Calculated properties

Formula	Symmetry	Theory	Calculated E_g (direct) [eV]
LuYO₃	P6₃/mmc, #194	hybrid DFT (HSE06)	4.81